* CaSiF6 (Fm-3m), neutral Ca vacancy, 32-atom cell: LDA net μ_spin per cell 2 μ_B, largest local magnetic moment (spin contribution) 0.192 μ_B
* LiCoPO4 (C2/c), neutral Co-on-Li antisite, 42-atom cell: r2SCAN+rVV10 net μ_spin per cell 20 μ_B, largest local magnetic moment (spin contribution) 2.612 μ_B
* rhombohedral FeBiO3 (R3c, #161), As-for-Fe substitution, 1 in 8: r2SCAN net μ_spin per cell 5 μ_B, largest local magnetic moment (spin contribution) 3.912 μ_B
* VHfF6 (Fm-3m, #225), Cl-for-F substitution, 16.7% Cl: LDA+U net μ_spin per cell 3 μ_B, largest local magnetic moment (spin contribution) 2.247 μ_B
* HgK2Cs2As2 (R-3m, #166), neutral antisite Hg on the As sublattice, 28-atom cell: HLE17 net μ_spin per cell 1.001 μ_B, largest local magnetic moment (spin contribution) 0.072 μ_B
* MgSc2MoO6 (R3), neutral O interstitial, 40-atom cell: r2SCAN+rVV10 net μ_spin per cell 6 μ_B, largest local magnetic moment (spin contribution) 1.151 μ_B
* BiMnS2Br (C2/m, #12), neutral Mn vacancy (next to 4 Br and 2 S), 30-atom cell: r2SCAN (remark: not the ground state) net μ_spin per cell 23 μ_B, largest local magnetic moment (spin contribution) 4.426 μ_B
* Bi2MgO6 (P42/mnm, #136), Sc-for-Bi substitution, 1 in 8: HSE06 net μ_spin per cell 2 μ_B, largest local magnetic moment (spin contribution) 0.575 μ_B
* Tl2SiSe3 (P-1, #2), I-for-Se substitution (site 3 of 3), 5.56% I: LDA net μ_spin per cell 1 μ_B, largest local magnetic moment (spin contribution) 0.418 μ_B
* Li4K2AsSb (Pmm2, #25), Ba-for-K substitution (site 2 of 2), 1 in 8: r2SCAN net μ_spin per cell 0.926 μ_B, largest local magnetic moment (spin contribution) 0.172 μ_B
* SnNi7 (Fm-3m, #225), Pt-for-Ni substitution (next to 12 Ni), 1 in 28: LDA (remark: doubtful) net μ_spin per cell 7.41 μ_B
* rhombohedral Al8Mn5, Mg-for-Mn substitution (next to 6 Al and 6 Mn), 1 in 10: r2SCAN+rVV10 (remark: doubtful) net μ_spin per cell 26.15 μ_B
* KAuCl4 (P21/c), Mg substituting for Au (site 1 of 2), 1 in 4: r2SCAN net μ_spin per cell 1 μ_B, largest local magnetic moment (spin contribution) 0.429 μ_B
* TlNaFr2Cl6 (Fm-3m, #225), neutral antisite Na on the Tl sublattice, 40-atom cell: r2SCAN (remark: doubtful: the cell's symmetry or starting geometry may have kept it from a lower structure) net μ_spin per cell 2 μ_B, largest local magnetic moment (spin contribution) 0.245 μ_B
* tetragonal TiPbO3 (P4mm, #99), Au-for-Ti substitution, 1 in 8: PBEsol (remark: doubtful: it relaxed to a cell whose proportions differ from the given one's by over 8%) net μ_spin per cell 0.333 μ_B, largest local magnetic moment (spin contribution) 0.109 μ_B
* VNbTa2N4 (P-6m2, #187), B-for-N substitution (next to 3 Ta and 3 V), 1 in 16: SCAN+rVV10 (remark: doubtful: the moment doesn't fit the electron count, so bands are partly filled on this k-mesh) net μ_spin per cell 0.567 μ_B, largest local magnetic moment (spin contribution) 0.117 μ_B
* ilmenite TiNiO3 (R-3, #148), Mo-for-Ni substitution, 1 in 8: PBEsol (remark: not the ground state; doubtful: the moment doesn't fit the electron count, so bands are partly filled on this k-mesh) net μ_spin per cell 14.82 μ_B, largest local magnetic moment (spin contribution) 1.430 μ_B
* ilmenite SnZnO3, Cd-for-Sn substitution, 25% Cd: r2SCAN net μ_spin per cell 2 μ_B, largest local magnetic moment (spin contribution) 0.314 μ_B
* Ti2Ga2O7 (P21/c, #14), Zn-for-Ga substitution, 1 in 8: r2SCAN net μ_spin per cell 1 μ_B, largest local magnetic moment (spin contribution) 0.592 μ_B
* AgBC4N4 (P-43m, #215), Ca-for-Ag substitution, 1 in 4: optB88-vdW net μ_spin per cell 0.999 μ_B, largest local magnetic moment (spin contribution) 0.132 μ_B
* SnNa2F6 (P-31m, #162), neutral F vacancy, 27-atom cell: r2SCAN+D3(BJ) net μ_spin per cell 1 μ_B, largest local magnetic moment (spin contribution) 0.151 μ_B
* In2BAs3 (P3m1), Fe substituting for In (site 4 of 4), 1 in 16: r2SCAN+rVV10 (remark: doubtful: the moment doesn't fit the electron count, so bands are partly filled on this k-mesh) net μ_spin per cell 3.375 μ_B, largest local magnetic moment (spin contribution) 2.978 μ_B
* Li4OsH6 (R-3c), neutral Os vacancy, 44-atom cell: LAK net μ_spin per cell 2 μ_B, largest local magnetic moment (spin contribution) 0.841 μ_B
* ordered Ga0.2Al0.8N (Cm, #8), neutral Al vacancy (site 3 of 4), 50-atom cell: MS0 net μ_spin per cell 3.001 μ_B, largest local magnetic moment (spin contribution) 0.487 μ_B
* MnSr3N3 (P63/m, #176), P-for-N substitution, 1 in 12: HSEsol net μ_spin per cell 8 μ_B, largest local magnetic moment (spin contribution) 1.944 μ_B
* Mn2SrSb2 (P-3m1, #164), Ge-for-Sb substitution, 1 in 12: r2SCAN (remark: doubtful) net μ_spin per cell 0.111 μ_B, largest local magnetic moment (spin contribution) 4.365 μ_B
* TiGeO4 (Cmmm), neutral H interstitial, 24-atom cell: LDA (remark: doubtful) net μ_spin per cell 0.000 μ_B, largest local magnetic moment (spin contribution) 0.000 μ_B
* TiVO3 (R32), neutral O vacancy (site 2 of 2), 40-atom cell: PBEsol net μ_spin per cell 0.000 μ_B, largest local magnetic moment (spin contribution) 1.503 μ_B
* α-PbO2-type GeO2, Bi-for-Ge substitution, 1 in 8: PBEsol (remark: doubtful) net μ_spin per cell 0.255 μ_B, largest local magnetic moment (spin contribution) 0.044 μ_B
* NiB2VO6 (R-3, #148), Au-for-Ni substitution, 1 in 4: r2SCAN (remark: not the ground state) net μ_spin per cell 9 μ_B, largest local magnetic moment (spin contribution) 1.708 μ_B
* SnTiZrS6, Br-for-S substitution (site 1 of 2) in a sheet, 1 in 24: r2SCAN (remark: doubtful) net μ_spin per cell 1 μ_B
* InAlP2 (Pm), Pb substituting for In (site 3 of 3), 1 in 6: PBEsol (remark: doubtful) net μ_spin per cell 0.099 μ_B, largest local magnetic moment (spin contribution) 0.015 μ_B